According to r²SCAN on r²SCAN+rVV10 geometries, a surface Ni atom (bonded to 6 Al and 3 Ni, and to W of the adsorbate; 0.3 Å below the adsorbate-free surface's top heavy atom) beside intact adsorbed WF6 on clean NiAl(110) (coverage 1.08 per nm²) (remark: partly dissociated, with a bond stretched by over 18%; may be in another magnetic state; at best metastable, as a reacted form is lower) has a ground-state Bader charge of Ni of -1.91 e and an atoms-in-molecules (AIM) charge on Ni with the core vacancy present and its charge counted of -1.21 e. According to r²SCAN on r²SCAN+rVV10 geometries, a surface Ni atom (bonded to 4 Si, and to N of the adsorbate; 0.1 Å above the adsorbate-free surface's top heavy atom) beside intact adsorbed benzotriazole on pristine NiSi(010) in the Pnma setting with b as the smallest lattice parameter (coverage 0.89 per nm²) (remark: the thin slab distorts; the surface is metastable, as it has a lower form) has a ground-state Bader charge of Ni of -0.29 e and an atoms-in-molecules (AIM) charge on Ni with the core vacancy present and its charge counted of 0.05 e.